Computed values

Task: estimate the rev-vdW-DF2 result for the band of the O-H stretch of hydrogen-bonded OH bonded to two Hf (the higher in wavenumber of 2 such; one mode per cell) at the reacting site after the step N-H* + MoO2Cl2 → N-MoO2Cl* + HCl on m-HfO$_{2}$(001), aminated, with bridging NH$_{2}$ and bridging OH densities of 3.8 and 3.8 per nm² respectively (in-plane cell area of 1.1 nm²) (remark: such values missed their lab check in r2SCAN+rVV10; the product may have lower forms).
Answer: harmonic wavenumber 2787 cm-1